Ag1 F6 Li1 Na1 in P-31c, no. 163 was studied in SCAN (remark: doubtful: the average over energy may be far from the value at the Fermi level itself, and can even change the other way), where its electronic DOS in a window of about ±0.4 eV centered on the Fermi energy equals 0.612 states/eV per atom.
Cs1 Na1 O4 Zn3 in Cm, no. 8 was studied in DFT-r2SCAN, where its harmonic average of the effective mass of holes over crystal directions equals 1.363 m_0.
Within PBE0, Al1 As4 Ga4 P1 in R3m, no. 160 is found to have a calculated direct gap E_g,dir of 2.365 eV.
Within rev-vdW-DF2, Ge3 O6 Sn1 in R3, no. 146 (remark: doubtful: two programs disagree under rev-vdW-DF2) is found to have a harmonic average of the effective mass of holes over crystal directions of 1.100 m_0.
Within DFT-r2SCAN, Cd2Be4Se3Te3 in P3m1 is found to have a G_VRH of 28.23 GPa, a VRH-averaged elastic modulus E of 72.68 GPa, a C11 of 91.77 GPa, a C12 of 34.89 GPa and a C13 of 33.21 GPa.
Within DFT-r2SCAN, Fe4CoSn2 in R-3m (at 12 GPa) is found to have a magnetic moment of 1.60 μ_B/atom.
Within DD-r2SCANH+SOC, Be1 Se1 Te1 Zn1 in Pmm2, no. 25 (-2% isotropic strain within the (010) plane) is found to have a calculated direct gap E_g,dir of 2.328 eV.
Co1 Fe2 Ni3 Pt2 in Pmmm, no. 47 was studied in DFT-PBEsol, where its electronic DOS in a window of about ±0.2 eV centered on the Fermi energy equals 0.679 states/eV per atom, its spin polarization near the Fermi level equals -44.35 % and its maximum site-projected spin moment equals 2.917 μB.
Ga1 Hf4 Mo1 in P4/mcc, no. 124 was studied in DFT-HSE06, where its atomic volume equals 20.1 Å^3/atom.
As2 Te5 in C2/m, no. 12 (+2% biaxial (100) strain at constant perpendicular cell length) was studied in rev-vdW-DF2, where its electronic DOS in a window of about ±0.2 eV centered on the Fermi energy equals 0.190 states/eV per atom, its strain energy E_s equals 7.300 meV per atom and its ⟨σ_∥⟩ (tension positive) equals 1.789 GPa.
Sr1 Te3 in P-42_1m, no. 113 was studied in GLLB-SC, where its electron band mass equals 0.41 m_0.
Within HSE06+BSE, Lu1 O4 Sb1 in I4_1/amd, no. 141 is found to have a reflectance at 589 nm of 11.59 % and a real refractive index (589 nm) of 2.032.
Br1 C1 N1 in Imm2, no. 44 was studied in r2SCAN+D3(BJ), where its atomic volume equals 24.1 Å^3/atom.
Au1 Pt5 in Cmmm, no. 65 was studied in DFT-PBEsol, where its reflectance at 589 nm equals 72.86 %, its real refractive index (589 nm) equals 1.945, its real refractive index (193 nm) equals 1.527 and its imaginary part of the refractive index at 193 nm equals 1.263.
Within SG4, Al1 Sc3 Te6 in R-3, no. 148 is found to have an atomic volume of 27.1 Å^3/atom.
Cd1 Hg3 S8 Zn4 in P3m1, no. 156 was studied in SevenNet-0 (machine-learned potential), where its G_VRH equals 18.66 GPa, its VRH-averaged elastic modulus E equals 50.46 GPa, its C11 equals 81.90 GPa, its C12 equals 46.45 GPa, its C13 equals 38.34 GPa and its C33 equals 102.4 GPa.